Computed values

Ta4V2C3 in P3m1, Hf substituting for Ta (site 3 of 4), 1 in 16 by r²SCAN-L -> density of states within about 0.4 eV of the Fermi level 0.426 states/eV per atom
NbWS4 (niobium tungsten sulfide) in R3m, #160, neutral niobium-on-tungsten antisite defect (site 1 of 2), supercell of 36 atoms by HSE06+D3(BJ) -> density of states within about 0.4 eV of the Fermi level 0.378 states/eV per atom